r2SCAN+U predicts that Cs2Fe2HfO3(PO4)2 (R32) has a formation energy per atom of -2.54 eV per atom.
r²SCAN predicts that the magnesium aluminum zirconium nitride MgAl2ZrN4 (Pc) has a formation energy per atom of -1.52 eV per atom.
r²SCAN gives RbNaCoMnSe3 (P-1) a formation energy per atom of -0.96 eV per atom.
r²SCAN predicts that the nickel cobalt oxide NiCoO2 (R-3m) has a formation energy per atom of -1.12 eV per atom.
r2SCAN+rVV10 predicts that Au2ZrOSe4 (P21/m) has a formation energy per atom of -0.98 eV per atom.
r²SCAN predicts that the cesium potassium osmium oxide Cs2KOsO6 (Pmm2) (treated as non-magnetic) has a formation energy per atom of -1.45 eV per atom.
r²SCAN gives the tantalum boride TaB6 (P-3m1) a formation energy per atom of -0.25 eV per atom.
r2SCAN+rVV10 predicts that Y2GaP3 (P2/m) (no spin) has a formation energy per atom of -1.24 eV per atom.